First-principles data

Task: estimate the ωB97X-D3(BJ) result for the first-order saddle point of the gas-phase OAT reaction RhH(CO)$_3$ + N$_2$O -> RhH(O)(CO)$_3$ + N$_2$ (singlet path).
Answer: breaking N–O bond length 1.68 Å, breaking-bond N-O MBO 0.49, r_Rh–O (forming bond) 2.19 Å and Mayer bond order (MBO) of the Rh–O bond being formed 0.55